Simulation summary

## Y2Ir4RhB4 in #69, point defect C_B, dopant: C, 25%
r2SCAN meta-GGA results
remark: doubtful: the average over energy may be far from the value at the Fermi level itself, and can even change the other way
DOS near EF (about ±0.4 eV): 0.304 states/eV per atom

## GaAl4P2As3 in #160
HSE06 hybrid DFT results
CBM effective mass: 0.33 m_0

## AuAg2 in Fddd, Cu substituting for Au, 1 in 8
TM results
DOS near EF (about ±0.4 eV): 0.292 states/eV per atom

## Li2TlI3 in #115
mBEEF results
CBM effective mass: 0.58 m_0

## BaNiZnGe2 in #22
DFT-LDA results
atomic volume: 19 Å3/atom

## Ga6Al2P2SiSb5 in P1, close pair
HSE06 hybrid DFT results
remark: doubtful: it includes the strain energy of another functional's geometry
pair interaction energy (negative = attractive): 0.122 eV

## NiPd5Si3 in #38
HSEsol results
remark: doubtful: the cell and its end members may not have kept one structure
E_mix (ref. Pd2Si and Ni2Si, both P-62m): 50.77 meV/atom

## rocksalt indium monoselenide(001) surface, 11.6 Å thick
r2SCAN meta-GGA results
surface energy: 0.2 J/m2

## Ba2Ag2AsSb in #187
SG4 results
remark: doubtful: it includes the strain energy of another functional's geometry
formation enthalpy: -0.8 eV atom⁻¹

## BaFeTeO6(11-20) surface in #149, 5.1 Å thick
DFT (PBEsol) results
largest local spin magnetic moment μ_spin: 2.662 Bohr magnetons

## Sc8Ta in #139
HSE06 hybrid DFT results
DOS near EF (about ±0.4 eV): 0.972 states/eV per atom

## Ga8P3As5 in R3m, neutral As vacancy (site 3 of 5), 48-atom cell
DFT-LDA results
remark: doubtful
net spin magnetic moment per cell: 0.000 Bohr magnetons
largest local spin magnetic moment μ_spin: 0.000 Bohr magnetons

## Ta2Nb5 in #166
MACE-MPA-0 (machine-learned potential) results
remark: without LO-TO splitting
highest-frequency Γ mode without LO–TO splitting: 209 cm-1

## Mg3Pd, (11-20) thin film, ≈12 Å thick, Mg → Cd substitution at the outermost Mg sites
DFT (PBEsol) results
mean nearest-neighbour distance: 2.670 Å
vertical height h between the lowest and highest atoms: 9.387 Å
nearest-neighbour separation between a substitutional atom and the host film: 2.733 Å

## KNaTeBr6 in P312, (11-20) surface, 11.0 Å film
DFT (PBEsol) results
EA: 5.1 eV

## CsRbAuP(010) surface in #40, 15.2 Å thick
DFT-LDA results
EA: 0.8 eV

## ZrSbSe in #71
DFT (PBEsol) results
a: 3.752 Å
unit-cell parameter b: 5.609 Å
lattice constant c: 12.89 Å
calculated density: 7.149 g/cc
mean nearest-neighbour distance: 2.718 Å
shortest nearest-neighbor distance: 2.715 Å

## LiRhSe2 in P-3m1
N12 results
incompressibility: 62 GPa

## ScCu4Al in #216, point defect Sc_Cu×, 24 atoms per supercell
MS-PBEl results
DOS near EF (about ±0.4 eV): 0.385 states/eV per atom

## HfSe3 (hafnium triselenide) in #11
HSE06+D3 results
theoretical min. direct gap: 1.375 eV

## SnAs (tin arsenide) in #107
PET-OMat-S (machine-learned potential) results
atomic volume: 26 Å3/atom

## Nb5IrRh4(110) surface in #123, 8.0 Å thick
r2SCAN meta-GGA results
electron work function: 4.4 eV

## Cd3Hg2S2Te3 in R3m
r2SCAN+D3(BJ) results
atomic volume: 31 Å3/atom

## ZrTiIr2Co2Zn2 in #115, point defect Na_Zr, substituted fraction x = 1/4
r2SCAN+SOC results
DOS near EF (about ±0.4 eV): 0.421 states/eV per atom

## RhCoZnAl(110) surface in #216, 8.2 Å thick
HSE12s results
remark: doubtful: it includes the strain energy of another functional's geometry
surface energy: -0.1 J/m2

## Sr2AgBi in Fm-3m, neutral H interstitial, 32-atom cell
r2SCAN meta-GGA results
theoretical highest occupied to lowest unoccupied eigenvalue gap: 0.000 eV

## RuRhCo2Ni in #8
r2SCAN+rVV10 results
DOS near EF (about ±0.4 eV): 1.134 states/eV per atom
spin polarization P close to the Fermi level: -15.11 %
largest local spin magnetic moment μ_spin: 2.033 Bohr magnetons

## Ba3W2O9 in R-3c, Sb substituting for W, 1 in 4
r2SCAN meta-GGA results
substitution energy E_sub: 6.1 eV

## tetragonal SrTiO3 in I4/mcm, Ag substituting for Ti, 1 in 8
r2SCAN+rVV10 results
substitution energy E_sub: 11.8 eV

## Pb3Sn2S3Se2(110) surface in #107, 8.9 Å thick
DFT (PBEsol) results
ionization potential: 4.2 eV

## TaAsSe in Immm
TM results
DOS near EF (about ±0.4 eV): 0.504 states/eV per atom

## ZrRuAl(100) surface in #63, 6.1 Å thick
PET-MAD-S 1.6 (machine-learned potential) results
surface energy: 2.2 J/m2